SG4 gives La3Bi2Te (space group Immm) a ΔH<sub>f</sub> of -1.26 eV atom⁻¹.
DFT (LDA) gives PtSSe (space group C2/m, No. 12) (+2.4% isotropic strain within the (100) plane) a computed E<sub>g</sub>^dir of 0.690 eV.
DFT (PBEsol) predicts that K<sub>2</sub>PtSe<sub>2</sub> (space group Immm, No. 71) (same cell size and shape as K<sub>2</sub>PtS<sub>2</sub>) has a lowest q = 0 optical phonon frequency ν<sub>opt</sub> (minus sign if imaginary) of 57.94 1/cm, an orientationally averaged electronic relative permittivity ε<sub>r</sub>,∞ of 6.589 and a directionally averaged long-wavelength refractive index of 2.567.
optB88-vdW predicts that Mg2In3GaO8 (space group R-3m) (on the lattice of Cd2In3GaO8) has a computed E<sub>g</sub>^dir of 1.607 eV.
MACE-MPA-0 (machine-learned potential) predicts that Si2Ge3C (space group Imm2) (+2.25% shear strain between [010] and [100]) has a total energy per atom referenced to zero strain of 0.680 meV per atom and a shearing stress (τ) of 0.546 GPa.
DFT (r2SCAN) predicts that Na<sub>2</sub>YBiO<sub>4</sub> (space group P2/m, No. 10) (P = 7.5 GPa) (remark: without LO-TO splitting) has an ω<sub>max</sub>(Γ) of 510 1/cm.
SevenNet-l3i5 (machine-learned potential) predicts that TaNb3Ni2 (space group Fmm2) has a lowest q = 0 optical phonon frequency ν<sub>opt</sub> (minus sign if imaginary) of 96.43 1/cm.
DFT (PBEsol) predicts that Nb3AlC (space group Pm-3m) has a ν<sub>H</sub> of 0.435, a v<sub>L</sub> (polycrystal) of 5.902 km s⁻¹, a speed of sound (shear waves, polycrystal) of 2.005 km s⁻¹ and an elastic Debye temperature θ<sub>D</sub> of 272.6 K.